{"formula": "ZnSiSe", "sg": "P3m1", "case": "on the lattice of ZnGeSe", "xc": "OFR2", "density of states within about 0.2 eV of the Fermi level [states/eV per atom]": 0.325, "mean Fermi velocity [10⁵ m/s]": 7.991}